Calculated properties

- trigonal WNbSe$_2$Te$_2$ (P3m1, trigonal), neutral antisite W on the Nb sublattice, supercell size: 24 atoms: DFT (LDA) (remark: doubtful) near-Fermi-level density of states (DOS, window half-width ≈ 0.4 eV) 0.357 states/eV per atom
- breithauptite (NiSb) (P6$_3$/mmc, hexagonal), (11-20)-oriented surface, 7.8 Å thick film: revPBE near-Fermi-level density of states (DOS, window half-width ≈ 0.4 eV) 0.636 states/eV per atom
- trigonal Sn$_3$Si$_5$Ge$_4$ (P31m, trigonal): optB88-vdW near-Fermi-level density of states (DOS, window half-width ≈ 0.4 eV) 0.090 states/eV per atom
- triclinic W$_2$VMoSi$_8$ (P-1, triclinic): DFT (PBEsol) near-Fermi-level density of states (DOS, window half-width ≈ 0.4 eV) 0.248 states/eV per atom, ΔH$_{mix}$ relative to WMoSi$_4$ (C2/m) and WVSi$_4$ (C2/m) 0.412 meV/atom
- rhombohedral Ti$_2$CN (R-3m, rhombohedral), neutral C vacancy defect, supercell size: 28 atoms: DFT (PBE) near-Fermi-level density of states (DOS, window half-width ≈ 0.4 eV) 0.330 states/eV per atom
- δ′-Ti$_2$N, C-on-N substitution, 1 of 10 replaced: revPBE near-Fermi-level density of states (DOS, window half-width ≈ 0.4 eV) 0.472 states/eV per atom
- hexagonal HfSTe (P-6m2, hexagonal), neutral antisite Te on the S sublattice, supercell size: 24 atoms: optB88-vdW near-Fermi-level density of states (DOS, window half-width ≈ 0.4 eV) 0.482 states/eV per atom
- A15 Mo3Si (Pm-3n): LDA (VWN) near-Fermi-level density of states (DOS, window half-width ≈ 0.4 eV) 0.484 states/eV per atom
- TiTaCo6 (P4/mmm), Hf substituting for Ta, 1 in 4: vdW-DF-cx near-Fermi-level density of states (DOS, window half-width ≈ 0.4 eV) 1.212 states/eV per atom
- NbWS$_4$, neutral Nb vacancy defect in a sheet, supercell size: 36 atoms: DFT (r2SCAN) (remark: doubtful) near-Fermi-level density of states (DOS, window half-width ≈ 0.4 eV) 0.473 states/eV per atom
- tetragonal Ti$_4$AlSi$_3$ (I4/mmm, tetragonal): PW91 near-Fermi-level density of states (DOS, window half-width ≈ 0.4 eV) 0.627 states/eV per atom
- tetragonal CaAl$_2$ (I4$_1$/amd, tetragonal): DFT (LDA) near-Fermi-level density of states (DOS, window half-width ≈ 0.4 eV) 0.519 states/eV per atom
- HfRuSr2O6 (I4/m, tetragonal): DFT (LDA) (remark: doubtful: the average over energy may be far from the value at the Fermi level itself, and can even change the other way) near-Fermi-level density of states (DOS, window half-width ≈ 0.4 eV) 0.349 states/eV per atom, spin polarization near the Fermi level -39.90 %
- NbMo2CN2 (P3m1), F substituting for C, 1 in 4: DFT (PBE) near-Fermi-level density of states (DOS, window half-width ≈ 0.4 eV) 0.430 states/eV per atom
- orthorhombic HfTa$_3$O$_8$ (Pmmm, orthorhombic): DFT (PBEsol) near-Fermi-level density of states (DOS, window half-width ≈ 0.4 eV) 0.389 states/eV per atom
- cubic PdCd$_3$ (Pm-3m, cubic): RPBE near-Fermi-level density of states (DOS, window half-width ≈ 0.4 eV) 0.309 states/eV per atom
- hexagonal Ru$_5$Pt$_3$ (P-6m2, hexagonal): DFT (r2SCAN) near-Fermi-level density of states (DOS, window half-width ≈ 0.4 eV) 1.018 states/eV per atom
- orthorhombic Ti$_4$Si$_3$Ge (Fmmm, orthorhombic), neutral Ge vacancy defect, supercell size: 32 atoms: DFT (r2SCAN) near-Fermi-level density of states (DOS, window half-width ≈ 0.4 eV) 0.641 states/eV per atom
- trigonal Si$_4$Ge$_3$Sn (P3m1, trigonal), Al-on-Si substitution (next to 4 Si), with 25% aluminum: DFT (PBEsol) near-Fermi-level density of states (DOS, window half-width ≈ 0.4 eV) 0.242 states/eV per atom
- NiSi2 (Fm-3m), Pt substituting for Ni, 1 in 8: DFT (LDA) near-Fermi-level density of states (DOS, window half-width ≈ 0.4 eV) 0.282 states/eV per atom
- Nb3S3Te2Se, sheet: DFT (r2SCAN) (remark: doubtful: the average over energy may be far from the value at the Fermi level itself, and can even change the other way) near-Fermi-level density of states (DOS, window half-width ≈ 0.4 eV) 0.711 states/eV per atom
- AuIn2 (P4/nmm): DFT (PBE) (remark: doubtful) near-Fermi-level density of states (DOS, window half-width ≈ 0.4 eV) 0.374 states/eV per atom
- L11 PtPd (R-3m), neutral Pd vacancy, 32-atom cell: DFT (PBEsol) (remark: doubtful) near-Fermi-level density of states (DOS, window half-width ≈ 0.4 eV) 1.519 states/eV per atom
- tetragonal Ti$_2$AgLi (P4mm, tetragonal), Hf-on-Ti substitution (next to 4 Li and 8 Ti), with 25% hafnium: r2SCAN+D3(BJ)-ATM+SOC near-Fermi-level density of states (DOS, window half-width ≈ 0.4 eV) 0.513 states/eV per atom
- monoclinic HfZrS$_2$Te$_2$ (Pm, monoclinic): rev-vdW-DF2 near-Fermi-level density of states (DOS, window half-width ≈ 0.4 eV) 0.293 states/eV per atom
- monoclinic Sn$_2$CGe (Cm, monoclinic): DFT (PBE) near-Fermi-level density of states (DOS, window half-width ≈ 0.4 eV) 0.134 states/eV per atom
- monoclinic AgCuAu$_3$Sn$_3$ (Pm, monoclinic), Cd-on-Au substitution (site 3 of 3), with 8.33% cadmium: DFT (r2SCAN) near-Fermi-level density of states (DOS, window half-width ≈ 0.4 eV) 0.371 states/eV per atom
- tetragonal Na$_2$Zn$_2$AsSb (P4mm, tetragonal), Li-on-Zn substitution, with 12.5% lithium: rVV10 near-Fermi-level density of states (DOS, window half-width ≈ 0.4 eV) 0.146 states/eV per atom
- trigonal YSc$_2$N$_3$ (P-3m1, trigonal), Ge-on-N substitution (next to 3 Sc and 3 Y), 1 of 12 replaced: DFT (LDA) near-Fermi-level density of states (DOS, window half-width ≈ 0.4 eV) 0.185 states/eV per atom
- Li15Si4 (I-43d), neutral Si vacancy, 38-atom cell: DFT (PBE) (remark: doubtful) near-Fermi-level density of states (DOS, window half-width ≈ 0.4 eV) 0.189 states/eV per atom
- tetragonal Fe$_6$Al$_2$C (P4/mmm, tetragonal): DFT (r2SCAN) near-Fermi-level density of states (DOS, window half-width ≈ 0.4 eV) 0.655 states/eV per atom, spin polarization near the Fermi level -32.96 %, largest local spin magnetic moment μ$_{spin}$ 2.683 Bohr magnetons
- Heusler FeCo$_2$Ge (Fm-3m, cubic): DFT (PBE) near-Fermi-level density of states (DOS, window half-width ≈ 0.4 eV) 0.689 states/eV per atom, spin polarization near the Fermi level -41.62 %, largest local spin magnetic moment μ$_{spin}$ 2.870 Bohr magnetons